First-principles data

r2SCAN meta-GGA predicts that an oxygen interstitial in orthorhombic ScHf$_{2}$Sn (space group Cmcm, No. 63) has a binding energy for single-O insertion of 5.66 eV, an effective volume of one added oxygen atom of -0.5 Å3 and a M$_{tot}$(host cell + one O atom) − M$_{tot}$(host cell) of 0.00 Bohr magnetons.
DFT (PBEsol) predicts that interstitial oxygen in monoclinic Co$_{2}$Te$_{3}$O$_{8}$ (space group C2/c, No. 15) (remark: may include the filling of a band) has a binding energy for single-O insertion of 0.65 eV.
r2SCAN meta-GGA gives an oxygen interstitial in orthorhombic NbW$_{5}$ (space group Cmmm, No. 65) a binding energy for single-O insertion of 0.55 eV, an effective volume of one added oxygen atom of 9.4 Å3 and a M$_{tot}$(host cell + one O atom) − M$_{tot}$(host cell) of 0.00 Bohr magnetons.
r2SCAN+U gives interstitial oxygen in α-Fe$_{2}$O$_{3}$ a binding energy for single-O insertion of -2.17 eV, an effective volume of one added oxygen atom of 6.4 Å3, a M$_{tot}$(host cell + one O atom) − M$_{tot}$(host cell) of 0.00 Bohr magnetons and a magnitude of the relaxation volume of a single O interstitial of 6.37 Å3.
r2SCAN meta-GGA predicts that an oxygen interstitial in tetragonal Ba$_{2}$SrB$_{18}$ (space group P4/mmm, No. 123) has a binding energy for single-O insertion of 2.15 eV, an effective volume of one added oxygen atom of 15.2 Å3 and a M$_{tot}$(host cell + one O atom) − M$_{tot}$(host cell) of 0.00 Bohr magnetons.
DFT (PBEsol) predicts that interstitial O in MgZr2N (space group R-3m) has a binding energy for single-O insertion of 4.69 eV, an effective volume of one added oxygen atom of -6.2 Å3 and a M$_{tot}$(host cell + one O atom) − M$_{tot}$(host cell) of 0.00 Bohr magnetons.
r2SCAN meta-GGA predicts that interstitial oxygen in orthorhombic Gd$_{3}$FeO$_{6}$ (space group Cmc2$_{1}$, No. 36) has a binding energy for single-O insertion of -0.62 eV, an effective volume of one added oxygen atom of 3.4 Å3 and a M$_{tot}$(host cell + one O atom) − M$_{tot}$(host cell) of 2 Bohr magnetons.
r2SCAN meta-GGA gives an oxygen interstitial in orthorhombic Zr$_{7}$Pt$_{10}$ (space group Cmce, No. 64) a binding energy for single-O insertion of 2.63 eV, an effective volume of one added oxygen atom of 7.0 Å3 and a M$_{tot}$(host cell + one O atom) − M$_{tot}$(host cell) of 0.00 Bohr magnetons.